## vanadium(III) nitride [I4₁md]
optB86b-vdW results
modulus of rigidity (Hill average): 283.0 GPa
Hill Young's modulus E_H: 668.2 GPa
elastic stiffness constant C11: 802.1 GPa
elastic stiffness constant C12: 141.6 GPa
elastic stiffness constant C13: 145.8 GPa
elastic stiffness constant C33: 676.4 GPa
experiment: VN (Fm-3m): shear modulus 159 GPa (isotropic average); VN (cubic, Fm-3m): Young's modulus 380 GPa (298 K)